ordered Sr0.5Ca0.5Sb2 (Pm) / r²SCAN+rVV10 / elastic modulus c44: 28.4 GPa / elastic modulus c55: 13.0 GPa / elastic modulus c66: 32.9 GPa / elastic modulus c15: 8.3 GPa / elastic modulus c25: -5.7 GPa / elastic modulus c35: 4.3 GPa
ScSbTe3 (Pnma) / r²SCAN+rVV10 / elastic modulus c44: 12.7 GPa / elastic modulus c55: 12.7 GPa / elastic modulus c66: 25.3 GPa